DFT results

formula; space group; case; method; result
Mg2ZnO3 (001) surface; No. 71; 18.1 Å thick; PW91; ionization potential 4.10 eV
CdHgZn2S4; No. 156; Al at the Zn position (AlZn) (site 2 of 2), substitution level 1/8; GGA-PBEsol; substitution energy 0.40 eV